First-principles data

TiNiSi (F-43m) was studied in DFT (PBE), where its electron band mass equals 0.93 m_0.
NaAgCl₂ (P4/mmm) (superlattice with 1/1 periodicity) was studied in r2SCAN meta-GGA, where its one-third of the trace of the high-frequency dielectric tensor equals 3.531 and its n_avg (long-wavelength limit, mean over directions) equals 1.879.
ordered Y₃Al₀.₅Ga₀.₅C (R-3m) (superlattice with 2/2 periodicity) was studied in r2SCAN meta-GGA, where its cell volume per atom equals 23.1 Å³ per atom.
TaNbC2 (P321) was studied in LDA+SOC, where its N(E) within ~0.4 eV of E_F equals 0.560 states/eV per atom.
Within HSEsol, a sheet of ZrS2 (two layers, parallel, S over S) is found to have an EA of 5.23 eV.
Within DFT (PBE), ordered Mg₀.₅Zn₀.₅SiO₃ (Cm) (superlattice with 1/1 periodicity) is found to have a theoretical band gap of 3.18 eV.
VGeO₄ (Cmmm) (superlattice with 1/1 periodicity) was studied in r2SCAN meta-GGA, where its maximum atom-resolved spin moment equals 1.027 Bohr magnetons.
Ni7Si4 (P-6m2) was studied in r2SCAN+rVV10, where its theoretical band gap equals 0.00 eV.
A freestanding sheet of ordered AlTe₀.₅Se₀.₅ (bilayer, one layer rotated by 180°, Se at the hollow site) was studied in PBEsol+D3(BJ) (remark: doubtful), where its IP equals 5.15 eV.
Sc₂ZrAs₂SeS (Pmm2) (superlattice with 2/2 periodicity) was studied in r2SCAN meta-GGA, where its N(E) within ~0.4 eV of E_F equals 0.328 states/eV per atom.
Zr₃CN (R-3) was studied in DFT-LDA, where its formation enthalpy equals -1.24 eV/atom.
Zr₂Ta₂C₂PN (P4/mmm) (superlattice with 2/2 periodicity) was studied in LAK, where its N(E) within ~0.4 eV of E_F equals 0.320 states/eV per atom.
HfScV₂Al₄Sb₄ (C222) (superlattice with 1/1 periodicity) was studied in DFT (PBEsol), where its D_calc equals 6.885 g/cm3, its average nearest-neighbor distance equals 2.758 Å, its unit-cell parameter a equals 5.309 Å, its lattice constant b equals 9.260 Å, its c equals 9.031 Å and its average distance between Sc and its 10 nearest neighbours equals 2.917 Å.
Cd₂MnNiO₄ (P3m1) (superlattice with 1/1 periodicity) was studied in optB88-vdW (remark: not the ground state; doubtful: it includes the strain energy of another functional's geometry), where its formation enthalpy equals -1.16 eV/atom.
InAlGaN₃ (Pmm2) (superlattice with 1/1 periodicity) was studied in r2SCAN+rVV10, where its hole effective mass m_h* harmonically averaged over directions equals 0.534 m_0.
NbMoS₄ (Cm) was studied in GFN1-xTB (tight binding) (remark: doubtful: it relaxed to a cell whose proportions differ from the given one's by over 8%), where its N(E) within ~0.4 eV of E_F equals 0.585 states/eV per atom.
Be2YNbSi2 (P-3m1) was studied in WC, where its theoretical band gap equals 0.00 eV.
Within DFT (PBEsol), TiCrCoNiSb₂ (R3m) (superlattice with 1/1 periodicity) is found to have a D_calc of 7.756 g/cm3, an average nearest-neighbor distance of 2.461 Å, a unit-cell parameter a of 4.137 Å, a c of 19.98 Å, an average distance between Co and its 8 nearest neighbours of 2.499 Å and an average distance between Ni and its 8 nearest neighbours of 2.548 Å.
Within r2SCAN meta-GGA, Cs₂CdPbBr₆ (P4/mmm) (superlattice with 1/1 periodicity) is found to have a hole effective mass m_h* harmonically averaged over directions of 0.231 m_0.
A sheet of PtTe2 (two layers, turned 180°, Te over Te) was studied in PBE+D3(BJ), where its interlayer binding energy E_b of the two sheets equals 0.271 J/m2.
Within GLLB-SC, zinc-blende AlP is found to have a hole effective mass m_h* harmonically averaged over directions of 0.390 m_0.
ordered Ga₀.₅Al₀.₅As₀.₅P₀.₅ (Pmm2) (superlattice with 1/1 periodicity) was studied in DFT (PBEsol), where its D_calc equals 3.910 g/cm3, its average nearest-neighbor distance equals 2.394 Å, its unit-cell parameter a equals 3.933 Å, its lattice constant b equals 3.935 Å, its c equals 5.560 Å and its average distance between P and its 4 nearest neighbours equals 2.380 Å.
Within rev-vdW-DF2, FeB (Cmcm) is found to have a net spin moment of 0.64 μB per atom. Experimentally, FeB (Pnma) has a saturation moment per atom of 0.56 μB (extrapolated to 0 K).
Within DFT (PBEsol), Zr2Ti2NbWN6 (P3m1) (1 + 1 superlattice) is found to have a formation enthalpy of -1.47 eV/atom.
Within DFT (PBE), Mg₃In₃Si₂ (Pm) is found to have a formation enthalpy of 0.08 eV/atom.
ordered In₀.₅Al₀.₂₅Ga₀.₂₅N (Cm) (superlattice with 1/1 periodicity) was studied in HSE06@PBE, where its theoretical band gap equals 1.88 eV.
AgAlSeS (P-4) (superlattice with 2/2 periodicity) was studied in DFT (PBEsol), where its formation enthalpy equals -0.66 eV/atom.
In₃PSb₂ (P3m1) was studied in WC, where its N(E) within ~0.4 eV of E_F equals 0.067 states/eV per atom.
Within HSE06 hybrid DFT, a sheet of LaLuGeI2 (two layers, parallel, I over I) (remark: doubtful: the run may have ended in a false, metastable or unconverged electronic or spin state) is found to have a theoretical direct band gap of 0.492 eV.
Within DFT (PBEsol), CuAu-ordered GaP₀.₅As₀.₅ is found to have a cell volume per atom of 21.3 Å³ per atom.
Within PET-OMat-S (machine-learned potential), ordered Mg₂Zn₀.₅Cd₀.₅As₂ (P-4m2) (superlattice with 2/2 periodicity) is found to have a formation enthalpy of -0.38 eV/atom.
Within DFT (PBE), ordered Mg₀.₅Zn₀.₅S₀.₂₅Se₀.₂₅Te₀.₅ (P4mm) (superlattice with 1/1 periodicity) is found to have a cell volume per atom of 22.8 Å³ per atom.